Computed values

Within PBEsol, NaC [Immm] is found to have a structural energy difference relative to the I41/acd form of -0.130 meV/atom.